A (11-20) slab of RbLaSe2 (R-3m) (17.6 Å film) was studied in HSE06, where its electron affinity equals 2.02 eV.

Within HSE06, AuCuSn2 (P1) is found to have a DOS within ~0.4 eV of EF of 0.324 states/eV per atom.

Within PET-OMAD-S (machine-learned potential), ZrTi6SnSi3 (R3m) is found to have a formation energy per atom of -0.67 eV per atom.

Within LDA, a (010) slab of Ti3MoIr2 (Cmmm) (13.1 Å film) is found to have a DOS within ~0.2 eV of EF of 0.805 states/eV per atom.

In6NSbP2As2 (Cm) was studied in r2SCAN, where its mass per unit volume equals 5.501 g/cc, its average nearest-neighbor distance equals 2.472 Å, its lattice constant a equals 15.70 Å, its b equals 4.156 Å, its cell parameter along the c axis equals 9.968 Å and its angle β between the conventional lattice vectors a and c equals 105.8 deg.

Within vdW-DF-cx, a (100) slab of HfCuGe2 (P4/nmm) (3.8 Å film) (remark: doubtful: it includes the strain energy of another functional's geometry) is found to have a specific surface energy of 1.74 J/m^2.

Within HSE06, a Hf atom occupying an In lattice site (HfIn) (site 3 of 7) in In7AlP2Sb6 (Pm) (1 in 14) (remark: doubtful: it includes the strain energy of another functional's geometry) is found to have an energy of substitution of 0.83 eV.

Ca2PoTe (P4/mmm) was studied in r2SCAN+D4, where its ΔH_mix relative to CaPo (Fm-3m) and CaTe (Fm-3m) equals 5.514 meV atom⁻¹.

In2GaAl2Sb5 (I-4m2) was studied in PBEsol (remark: doubtful: the gap is so narrow that the bands may be inverted), where its mh* (harmonic average over directions) equals 0.057 m₀.

Within PBEsol, a (10-10) slab of ZnPbF6 (R-3) (7.6 Å film) is found to have an electron affinity of 7.80 eV.

ordered Hf0.5Ti0.5Te3 (P1) was studied in r2SCAN+D3(BJ), where its DOS within ~0.4 eV of EF equals 0.306 states/eV per atom and its ΔH_mix relative to HfTe3 (P21/m) and TiTe3 (P21/m) equals 5.441 meV atom⁻¹.

An Ag atom occupying a Cd lattice site (AgCd) in ordered Cd0.5Zn0.5O (Pna21) (1 in 8) was studied in r2SCAN, where its lattice constant a equals 5.799 Å, its b equals 7.000 Å, its cell parameter along the c axis equals 5.433 Å, its average distance from the dopant site to its 4 nearest neighbors equals 2.243 Å and its relative variation of the volume per atom equals -0.443 %.